Computed values

formula & space group & case & theory & remark & ω$_{max}$(Γ) [cm^-1] \\
\hline
SrCoO$_6$I & P312 & using the SrRhO$_6$I cell parameters & HSE & without LO-TO splitting & 706 \\
MgLu$_3$Y$_2$ & P4/mmm & - & vdW-DF2 & without LO-TO splitting & 194 \\